Calculated properties

a-Si$_{2}$N$_{2}$O, iron substitutional on silicon ($\mathrm{Fe_{Si}}$) / HSE06 (remark: this method failed its lab check in oxides; a learned potential made the glass; the carrier often lies away from the defect) / standard deviation over sites of the transition level above valence band (+1/0): 0.56 eV
a-Al$_{3}$NO$_{3}$, fluorine at an interstitial site ($\mathrm{F_{i}}$) / HSE06 (remark: this method failed its lab check in oxides; a learned potential made the glass; the carrier often lies away from the defect) / standard deviation over sites of the transition level above valence band (0/-1): 0.41 eV